r²SCAN on r²SCAN+rVV10 geometries predicts that substitutional aluminum at the Hf site in the 180° polarization domain wall lying on (010) in Pca2_1 HfO2 (Pbca-like wall, tetragonal mode reversed, polar layers in registry, charge state -1, defect at (0, 0, 0) in the nonpolar parent cell, one defect per 53 Å² of wall, wall motion with O passing through the cation plane) (remark: not checked against measurements) has a DW migration barrier, defect-free, same wall area of 0.856 eV.
LAK on r²SCAN geometries predicts that an O atom (neighbours In at 2.14 Å (which has 6 O), Zn at 2.15 Å (5 O), In at 2.17 Å (6 O), In at 2.18 Å (4 O); 2.97 Å from the defect) at an O vacancy holding one H (charge 0; as H on metal; the missing O was bonded to 4 In; nearest metals In at 1.9 Å, In at 2.3 Å, Zn at 2.6 Å, In at 2.8 Å and In at 2.9 Å) in amorphous phase of In-Ga-Zn-O with 10:1:1 cation stoichiometry (remark: not checked against measurements; a learned potential made the glass; it may ionize in a larger cell; this form is never the stable one in HSE06) has a ¹⁷O isotropic hyperfine coupling constant of -46.6 MHz, a smallest-magnitude ¹⁷O A-tensor principal component of -35.3 MHz, a ¹⁷O hyperfine tensor eigenvalue of second-largest magnitude of -35.6 MHz and a principal ¹⁷O hyperfine coupling constant of largest magnitude of -68.7 MHz.
transition-state theory on HSE06-D3(BJ)//r²SCAN+rVV10 predicts that the reaction O-H* + SiMe2(NMe2)2 → O-SiMe2(NMe2)* + HNMe2 (SiMe2(NMe2)2 = bis(dimethylamino)dimethylsilane) on amorphous TiO2 with 4.1×10¹⁴ OH/cm² (1.46 nm² surface unit cell, gas-phase pressure of 10 Pa) (remark: not checked against measurements; one patch of a glass that a learned potential made) has an Arrhenius desorption energy E_des of the gaseous product, T = 250 °C of 0.61 eV and a 250 °C desorption rate constant of the gaseous product, as log10(k/s⁻¹) of 10.0.
ωB97X-D3(BJ) predicts that gaseous Bi(SiH3)2 (name: bis(silyl)bismuth) has a Bi–Si distance (center to ligand) of 2.599 Å and a ∠Si–Bi–Si of 84 deg.
DFT-HSE06 predicts that Se-doped wurtzite ZnO (2.08% anion substitution) (variable-cell relaxation to zero stress, Zn48O47Se supercell) (remark: not checked against measurements) has a longitudinal bulk acoustic wave velocity along the c axis, open circuit of 6.39 km/s.
r²SCAN with semicore states predicts that an O atom (bonded to 1 In, 1 Ga and 2 Zn at 1.85 to 2.28 Å) in low-density a-InGaZnO4 (ρ = 5.53 g/cm³) (non-defective cell, melt-quench realization 2) (remark: such values missed their lab check; a learned potential made the glass) has a NQCC C_Q for ¹⁷O of -3.86 MHz.
DFT-r2SCAN predicts that a P atom occupying an O lattice site in monoclinic Ga2O3 (charge +1, on the O site with 3 Ga at 1.84 to 1.94 Å, atom: P with 1 O at 1.74 Å and 3 Ga at 2.22 to 2.24 Å, part of the defect) has a P Bader charge q (ground state) of 0.09 e.
DFT-r2SCAN predicts that an O atom (bonded to 3 In and 1 Ga; 3.78 Å from the defect) at an O vacancy holding two H (charge +2; as one H on metal and a hydroxyl; the missing O was bonded to 3 In; nearest metals In at 1.8 Å, In at 2.2 Å, In at 2.3 Å, In at 3.7 Å and In at 3.7 Å) in amorphous In-Ga oxide (In:Ga = 3:1) (remark: such values missed their lab check; a learned potential made the glass) has a NQCC C_Q for ¹⁷O of 2.49 MHz and an EFG asymmetry parameter η of 0.20.
r²SCAN+rVV10 predicts that the reaction Fe(acac)* + Cl* + Hacac(g) → Fe(acac)2* + HCl(g) at a top Fe atom (originally bonded to 5 Cl) on FeCl2 surface with (10-14) orientation (1.50 nm² supercell) (remark: not checked against measurements) has a ligand uptake energy (negative = exothermic) of 0.06 eV.
B2GP-PLYP-D3(BJ)//ωB97X-D3(BJ) gives gaseous Ru(CO)2(PH3) (name: dicarbonyl(phosphine)ruthenium) (remark: not checked against measurements) an IE_v of 7.26 eV, an adiabatic ionisation energy of 7.15 eV, a vertical electron affinity (VEA) of 1.11 eV, an AEA of 1.40 eV and an anion VDE of 1.88 eV.
r²SCAN+rVV10//rev-vdW-DF2 gives the surface reaction CH2CCC_ads → CHCCC_ads + H_ads on single-crystal Ru(0001) (remark: not checked against measurements) a reaction energy E_rxn, non-interacting separate adsorbates of -0.19 eV.
DFT-r2SCAN predicts that an O atom (bonded to 2 In and 2 Zn; 2.49 Å from the defect) at an O vacancy holding two H (charge 0; as two H on metals; the missing O was bonded to 2 In and 2 Zn; nearest metals Zn at 1.9 Å, In at 2.1 Å, In at 2.2 Å, Zn at 3.0 Å and Zn at 3.3 Å) in amorphous In-Zn-O with In:Zn = 1:2 (remark: such values missed their lab check; a learned potential made the glass) has a NQCC C_Q for ¹⁷O of 1.94 MHz and an EFG asymmetry parameter η of 0.82.
DFT-PBEsol predicts that polar orthorhombic (Pca21) ZrO2 with Er on 18.8% of the cation sites and compensating vacancies on 4.69% of the O sites (σ = 0, single SQS configuration, Zr26Er6O61) (remark: not checked against measurements; the polar phase is strongly distorted; a more distorted form of the stress-free polar phase is lower) has an a-axis length of 5.223 Å, a lattice parameter b of 5.111 Å and a c of 5.147 Å.
r²SCAN+rVV10 predicts that the reaction O-H* + HfCp(NMe2)3 → O-Hf(C5H5)(NMe2)2* + HNMe2 (HfCp(NMe2)3 = (cyclopentadienyl)tris(dimethylamido)hafnium) at a full inhibitor layer of methanesulfonic acid (bound by MeSO3H + OH* → CH3SO3* + H2O; 3.4 per nm²), less one molecule per cell, on amorphous SiO2 with 4.1 OH per nm² (1.45 nm² cell) (remark: an unconfirmed saddle; one patch of a glass that a learned potential made; the slab has a lower form) has a qB(reacting O, TS) from Bader charge analysis of -1.59 e, a qB(reacting H, TS) from Bader charge analysis of 0.40 e, a qB(reacting Hf, TS) from Bader charge analysis of 2.43 e and a qB(reacting N, TS) from Bader charge analysis of -1.13 e.
DFT-r2SCAN predicts that the fluorine-on-oxygen substitutional defect in amorphous indium-gallium-zinc oxide (In:Ga:Zn molar ratio of 1:1:4) (½F2 and ½O2 reservoirs, electron chemical potential at the CBM, O site with Ga/Zn/In bonds of 1.86/2.06/2.09 Å in the defect-free cell) (remark: a learned potential made the glass; not checked against measurements; one site in one model; may include the glass's own relaxation) has an E^f (q = +1) of -1.34 eV.
r²SCAN+rVV10 predicts that a slab model of the monoclinic Hf0.5Zr0.5O2 (-101) surface (P21/c, free-standing, 8 cation layers) (interleaved Hf and Zr planes, top and bottom surfaces each with 1 HF adsorbed per 35 Å² cell) (remark: not checked against measurements; sensitive to the arrangement of H; the k-mesh can miss a band edge) has an ionisation potential averaged over the two faces of 7.63 eV, a mean of the top- and bottom-surface EAs of 3.23 eV and a computed band gap Eg (counting any surface states) of 4.4 eV.